Computed values

With ωB97M-V//ωB97X-D3(BJ), we obtain for the ScCl3⁻ + AsH3⁺ ion-pair channel of gas-phase ScCl3(AsH3) under electron impact (remark: not checked against measurements) a thermochemical threshold Eth(0 K) of 8.56 eV.

Calculations on the gas-phase ion-pair formation e⁻ + PH(NMe2) → PH⁻ + NMe2⁺ + e⁻ with PBE0-D3(BJ)//ωB97X-D3(BJ) (remark: not checked against measurements; a ground state's spin is unsure; the ion is taken intact, though it has a lower isomer) yield a thermochemical threshold Eth(0 K) of 10.61 eV.

Calculations on the gas-phase dissociative ionization e⁻ + TiCpCl2 → TiCl2 + Cp⁺ + 2 e⁻ with PBE0-D3(BJ)//ωB97X-D3(BJ) (remark: not checked against measurements) yield a thermochemical threshold Eth(0 K) of 12.25 eV.

With PBE0-D3(BJ)//ωB97X-D3(BJ), we obtain for the dissociative (e,2e) reaction of gas-phase CrO2F leading to neutral CrO2 and the F⁺ ion (remark: not checked against measurements; the double hybrid and the other functionals disagree) a thermochemical threshold Eth(0 K) of 22.17 eV.

With B2GP-PLYP-D3(BJ)//ωB97X-D3(BJ), we obtain for electron ionization of gaseous PtCl2(CO) with neutral loss of PtCl2 to leave CO⁺ and 2 free electrons (remark: not checked against measurements) a thermochemical threshold Eth(0 K) of 15.84 eV.

With B2GP-PLYP-D3(BJ)//ωB97X-D3(BJ), we obtain for the gas-phase dissociative electron attachment e⁻ + AlHBr → AlBr + H⁻ (remark: not checked against measurements) a thermochemical threshold Eth(0 K) of 0.97 eV.

With PBE0-D3(BJ)//ωB97X-D3(BJ), we obtain for the polar dissociation of an isolated TeH(NCO) molecule to TeH⁺ and NCO⁻ by electron impact (remark: not checked against measurements) a thermochemical threshold Eth(0 K) of 8.07 eV.

Calculations on the gas-phase dissociative ionization e⁻ + Ga(tBu) → Ga + tBu⁺ + 2 e⁻ with B2GP-PLYP-D3(BJ)//ωB97X-D3(BJ) (remark: not checked against measurements) yield a thermochemical threshold Eth(0 K) of 8.91 eV.

Calculations on the gas-phase dissociative electron attachment e⁻ + SnHMe → SnMe⁻ + H with B2GP-PLYP-D3(BJ)//ωB97X-D3(BJ) (remark: not checked against measurements) yield a thermochemical threshold Eth(0 K) of 1.66 eV.

Calculations on the gas-phase dissociative ionization e⁻ + TiCl3(OPh) → TiCl2(OPh)⁺ + Cl + 2 e⁻ with ωB97M-V//ωB97X-D3(BJ) (remark: not checked against measurements; a ground state's spin is unsure) yield a thermochemical threshold Eth(0 K) of 12.04 eV.

With B2GP-PLYP-D3(BJ)//ωB97X-D3(BJ), we obtain for the gas-phase ion-pair formation e⁻ + GaMeI2 → GaI2⁻ + CH3⁺ + e⁻ (remark: not checked against measurements) a thermochemical threshold Eth(0 K) of 9.60 eV.

With ωB97M-V//ωB97X-D3(BJ), we obtain for the dissociative (e,2e) reaction of gas-phase TaO2(OH) leading to neutral TaO(OH) and the O⁺ ion (remark: not checked against measurements; spin-contaminated) a thermochemical threshold Eth(0 K) of 20.32 eV.

With CCSD(T)//ωB97X-D3(BJ), we obtain for dissociative attachment of an electron to an isolated Ag(OH) molecule yielding OH⁻ and atomic Ag (remark: not checked against measurements) a thermochemical threshold Eth(0 K) of 0.61 eV.

Calculations on the O-loss channel forming CF3C⁻ in DEA to gaseous CF3CO (parent molecule: trifluoroacetyl radical) with PBE0-D3(BJ)//ωB97X-D3(BJ) (remark: not checked against measurements) yield a thermochemical threshold Eth(0 K) of 5.49 eV.

Calculations on the gas-phase dissociative electron attachment e⁻ + HfH(NMe2)3 → Hf(NMe2)3 + H⁻ with B2GP-PLYP-D3(BJ)//ωB97X-D3(BJ) (remark: not checked against measurements) yield a thermochemical threshold Eth(0 K) of 3.00 eV.

Calculations on the dipolar dissociation (DD) channel e⁻ + C2H4 → H⁻ + [C2H3]⁺ + e⁻ (gas phase) (parent molecule: ethylene) with r2SCAN-D4//ωB97X-D3(BJ) (remark: not checked against measurements) yield a thermochemical threshold Eth(0 K) of 12.54 eV.

With PBE0-D3(BJ)//ωB97X-D3(BJ), we obtain for the Cl-loss channel forming SiCl(SH)⁻ in DEA to gaseous SiCl2(SH) (remark: not checked against measurements) a thermochemical threshold Eth(0 K) of 1.90 eV.

Calculations on the S⁻ + Ca channel in DEA to gaseous CaS with B2GP-PLYP-D3(BJ)//ωB97X-D3(BJ) (remark: not checked against measurements) yield a thermochemical threshold Eth(0 K) of 1.19 eV.

With r2SCAN-D4//ωB97X-D3(BJ), we obtain for the gas-phase dissociative electron attachment e⁻ + Fe(acac) → Fe + acac⁻ (acac: acetylacetonato) (remark: not checked against measurements; a ground state's spin is unsure) a thermochemical threshold Eth(0 K) of 1.09 eV.

With ωB97M-V//ωB97X-D3(BJ), we obtain for the gas-phase ion-pair formation e⁻ + GeMe3Cl → GeMe2Cl⁺ + CH3⁻ + e⁻ (remark: not checked against measurements) a thermochemical threshold Eth(0 K) of 10.25 eV.

Calculations on the gas-phase dissociative ionization e⁻ + HfCp2(OH)2 → HfCp2(OH) + OH⁺ + 2 e⁻ with ωB97M-V//ωB97X-D3(BJ) (remark: not checked against measurements) yield a thermochemical threshold Eth(0 K) of 17.83 eV.

Calculations on the gas-phase ion-pair formation e⁻ + BF3(NCMe) → BF2(NCMe)⁺ + F⁻ + e⁻ (NCMe: acetonitrile) with CCSD(T)//ωB97X-D3(BJ) (remark: not checked against measurements) yield a thermochemical threshold Eth(0 K) of 9.04 eV.

With B2GP-PLYP-D3(BJ)//ωB97X-D3(BJ), we obtain for the gas-phase dissociative ionization e⁻ + Nb(NEt2)2 → Nb(NEt2) + NEt2⁺ (rearranged) + 2 e⁻ (remark: not checked against measurements) a thermochemical threshold Eth(0 K) of 8.91 eV.

Calculations on the gas-phase dissociative ionization e⁻ + Mo(MeCp)2 → Mo(MeCp) + MeCp⁺ + 2 e⁻ with r2SCAN-D4//ωB97X-D3(BJ) (remark: not checked against measurements; a ground state's spin is unsure) yield a thermochemical threshold Eth(0 K) of 12.99 eV.